With HISS, we obtain for C_O + H near the interface of amorphous Al₂O₃ on amorphous InGa₃Zn₂O₈ (1.8 angstroms inside the InGa₃Zn₂O₈ (amorphous) from interface 1) (remark: one site in one model; shallow levels aren't counted; the passivant doesn't stay bonded at the defect; includes a wider rearrangement of the stack) a stable charge with the Fermi level at the VBM of amorphous InGa3Zn2O8 of 7 e and a stable charge with the Fermi level at the CBM of amorphous InGa3Zn2O8 of -1 e.